{"formula": "Ba4NI4Cl", "sg": "#23", "xc": "HSE06, on r2SCAN+rVV10's cells", "slope of the HSE06 band gap with pressure [meV per GPa]": -194, "HSE06 gap's slope with the logarithm of the volume [eV]": 3.82}
{"formula": "TlVF6", "sg": "R-3", "xc": "HSE06, on r2SCAN's cells", "slope of the HSE06 band gap with pressure [meV per GPa]": -149, "HSE06 gap's slope with the logarithm of the volume [eV]": 1.89}
{"formula": "Ba2OI2", "sg": "#72", "xc": "HSE06, on r2SCAN+rVV10's cells", "slope of the HSE06 band gap with pressure [meV per GPa]": -135, "HSE06 gap's slope with the logarithm of the volume [eV]": 3.69}
{"formula": "Ba2AgIO6", "sg": "#225", "xc": "HSE06, on r2SCAN+rVV10's cells", "slope of the HSE06 band gap with pressure [meV per GPa]": -27, "HSE06 gap's slope with the logarithm of the volume [eV]": 2.88}